{"compound": "wurtzite-structure ZnO with 4.17% of its cation sites occupied by Sr", "system": "stress-free, one quasi-random Zn46Sr2O48 cell, single domain", "method": "LDA", "remark": "not checked against measurements", "elastic constant C11 [GPa]": 210, "elastic constant C12 [GPa]": 133, "elastic constant C13 [GPa]": 120, "elastic constant C33 [GPa]": 220, "elastic constant C44 [GPa]": 36}
{"compound": "methylated amorphous SiO2 (a model of SiOCH), with 2.8 Si-CH3 and 1.4 OH per nm²", "system": "reaction O-H* + BuCN → O-(BuCN·H)* (BuCN = pentanenitrile), 1.45 nm² cell", "method": "HSE06-D3(BJ)//r²SCAN+rVV10", "remark": "not checked against measurements; one patch of a glass that a learned potential made; the slab may have a lower form", "reaction energy (from the separated reactants to the adsorbed products, with the surface annealed) [eV]": -0.83}
{"compound": "low-density a-InGaZnO4 (ρ = 5.53 g/cm³)", "system": "In atom (bonded to 4 O; to 5 O without the defect; 1.93 Å from the defect) at an O vacancy (charge 0; the missing O was bonded to 1 In, 1 Ga and 1 Zn; nearest metals Zn at 1.4 Å, Ga at 1.7 Å, In at 1.9 Å, Zn at 2.8 Å and Zn at 3.4 Å)", "method": "HSE06 on r²SCAN geometries", "remark": "such values missed their lab check, which had only other elements; a learned potential made the glass", "quadrupole coupling C_Q of ¹¹⁵In [MHz]": -153}
{"compound": "RP-type layered perovskite Sr3Ti2O7", "system": "(001) film clamped to the lattice of SrVO3, space group Ccce", "method": "GGA-PBEsol", "remark": "not checked against measurements", "strain energy relative to the stress-free cell [meV per formula unit]": 114.5, "mean in-plane stress (positive if tensile) [GPa]": -5.8, "imposed biaxial strain (positive if tensile) [%]": -1.95}
{"compound": "vacancy-compensated Ga-doped Pca2₁ ZrO2, Ga on 6.25% of cation sites and vacancies on 1.56% of O sites", "system": "stress-free, one quasi-random Zr30Ga2O63 cell", "method": "r²SCAN+rVV10", "effective coordination number of Ga": 4.9, "mean bond length of Ga [Å]": 1.956, "effective coordination number of Zr": 6.6, "mean bond length of Zr [Å]": 2.139, "effective coordination number of O": 3.3, "mean bond length of O [Å]": 2.127}
{"compound": "zinc-blende GaP", "space_group": "F-43m", "system": "Ge on Ga's site, charge +1", "method": "HSE", "distance from Ge to P (the 4 nearest P) [Å]": 2.35, "stretching force constant between Ge and P (the 4 nearest P) [eV/Å²]": 7.4}
{"compound": "RP-type layered perovskite Ca3Hf2O7", "system": "stress-free", "method": "LDA", "remark": "not checked against measurements", "energy relative to 2 perovskite CaHfO3 + 1 rock-salt CaO [meV per formula unit]": 278.6}
{"compound": "one Re atom on defect-free freestanding single-layer 1T-TiS2", "method": "r²SCAN+rVV10", "remark": "not checked against measurements", "barrier to pass through the sheet from its deepest site [eV]": 1.83}